DFT results

Zr4Ir4FeCoNi2Al4 (I-42m, tetragonal) by PET-OMat-S (machine-learned potential) => Hill-averaged shear modulus GH 49.66 GPa, E_Hill 136.3 GPa, highest Gamma-point phonon wavenumber of the calculated cell 320.7 cm⁻¹, ΔH_mix relative to Zr2Ir2CoNiAl2 (P-4m2) and Zr2Ir2FeNiAl2 (P-4m2) 0.898 meV/atom, Poisson's ratio νH in the Hill approximation 0.373, vL (polycrystal) 4.938 km/s
Fe2Si (diiron silicide) (P-3m1, trigonal), Sb_Si, with 25% antimony by HISS => density of states within about 0.4 eV of the Fermi energy 0.320 states/eV per atom, spin polarisation near the Fermi level -30.39 %, total magnetic moment per cell 19.9 μ_B, max. atomic spin moment ms 3.166 μ_B
Ti6IrBi (Pm-3, cubic), Cu_Ir, 1 out of 4 by DFT-PBEsol => density of states within about 0.4 eV of the Fermi energy 1.123 states/eV per atom
In2ZrF6 (C2/m, monoclinic), (010) face, t_film = 11.6 Å by DFT-r2SCAN => calculated lowest direct bandgap 3.181 eV